Calculated properties

Crystal  Symmetry  Case  Theory  Result
PdSnSb  F-43m  -  PET-OMat-S (machine-learned potential)  enthalpy of formation -0.33 eV per atom
Ti6RuTe2  P-62m  -  r²SCAN  enthalpy of formation -0.49 eV per atom
Hf2Ru3Sn  P-3m1  -  r²SCAN  hole conductivity effective mass (directional harmonic mean) 0.193 m0
CaIn2O4  Fd-3m  ε_biax = -3.6% in the (001) plane, all other strains zero  SevenNet-0 (machine-learned potential)  strain energy 32.26 meV/atom; mean biaxial stress (tension positive) -10.34 GPa